- Tl5Pb4 (No. 139): the bands' velocities (r2SCAN, with PBEsol's spin-orbit correction) Drude plasma frequency from r2SCAN, SOC-corrected where applicable 5.05 eV
- LuPdGa2 (Cmcm): the bands' velocities (r2SCAN, with PBEsol's spin-orbit correction) Drude plasma frequency from r2SCAN, SOC-corrected where applicable 4.67 eV
- SrAuIn3 (No. 107): the bands' velocities (r2SCAN, with PBEsol's spin-orbit correction) Drude plasma frequency from r2SCAN, SOC-corrected where applicable 5.45 eV
- Zr6ZnBi2 (No. 189): the bands' velocities (r2SCAN, with PBEsol's spin-orbit correction) Drude plasma frequency from r2SCAN, SOC-corrected where applicable 2.55 eV
- Ti3Os2Zn (No. 164), spin-orbit: if heavy: the bands' velocities (r2SCAN, with PBEsol's spin-orbit correction) Drude plasma frequency from r2SCAN, SOC-corrected where applicable 2.25 eV
- ZrCuSn (No. 62): the bands' velocities (r2SCAN, with PBEsol's spin-orbit correction) Drude plasma frequency from r2SCAN, SOC-corrected where applicable 3.18 eV
- Y2ZnTe (Cmcm): the bands' velocities (r2SCAN, with PBEsol's spin-orbit correction) Drude plasma frequency from r2SCAN, SOC-corrected where applicable 2.91 eV
- La2Pd6Sb (C2/m): the bands' velocities (r2SCAN, with PBEsol's spin-orbit correction) Drude plasma frequency from r2SCAN, SOC-corrected where applicable 2.93 eV
- Ta3Re (No. 225): the bands' velocities (r2SCAN, with PBEsol's spin-orbit correction) Drude plasma frequency from r2SCAN, SOC-corrected where applicable 7.33 eV
- Hf2CdN (No. 194): the bands' velocities (r2SCAN, with PBEsol's spin-orbit correction) Drude plasma frequency from r2SCAN, SOC-corrected where applicable 3.99 eV
- Zr5SiSb3 (No. 193): the bands' velocities (r2SCAN, with PBEsol's spin-orbit correction) Drude plasma frequency from r2SCAN, SOC-corrected where applicable 2.47 eV
- LiSn2Te3 (No. 164), spin-orbit: if heavy: the bands' velocities (r2SCAN, with PBEsol's spin-orbit correction) Drude plasma frequency from r2SCAN, SOC-corrected where applicable 3.13 eV